DFT results

Rb₈Ru₃O₈ [C2/m, No. 12] | r2SCAN+rVV10 | volume: 24 Å3/atom
Rb2MnFeH6 [P-3m1] | DFT (r2SCAN) | effective mass of holes in the a–b plane: 23 mₑ | c-axis hole effective mass: 3.9 mₑ
Y3NiGa3Sn2 [P-62m] | DFT (r2SCAN) | Fermi-level DOS projected onto Y 4d orbitals (per eV per Y atom): 0.66 | Fermi-level DOS projected onto Ni 3d orbitals (per eV per Ni atom): 0.98 | Fermi-level DOS projected onto Ga 4s orbitals (per eV per Ga atom): 0.096 | Fermi-level DOS projected onto Ga 4p orbitals (per eV per Ga atom): 0.22 | Fermi-level DOS projected onto Sn 5s orbitals (per eV per Sn atom): 0.026 | Fermi-level DOS projected onto Sn 5p orbitals (per eV per Sn atom): 0.29
Ti₂CAs [P6₃/mmc, No. 194] | DFT (r2SCAN) | unscreened free-electron (Drude) plasma energy: 4.11 eV | smallest eigenvalue of the unscreened plasma frequency tensor: 3.78 eV | lowest-energy plasmon: 20.04 eV | solar-weighted absorptance of an optically thick sample: 48 % | luminous transmittance T_lum for a 10 nm thin film: 29 % | bandwidth of hyperbolic dispersion: 0.00 eV